Calculated properties

hybrid DFT (HSE06) run on V_O–2F complex near the a-Al₂O₃/β-Ga₂O₃(2̄01) interface, 1.1 Å into β-Ga₂O₃ from interface 1 (remark: one site in one model; includes a wider rearrangement of the stack; not checked against measurements) finished: binding energy (positive if bound) relative to 2 separate atoms of interstitial F 4.5 Å into the β-Ga2O3 (Fermi level at the VBM of β-Ga2O3) = 10.00 eV, binding energy (positive if bound) relative to 2 separate atoms of interstitial F 4.5 Å into the β-Ga2O3 (Fermi level at mid-gap of β-Ga2O3) = 5.81 eV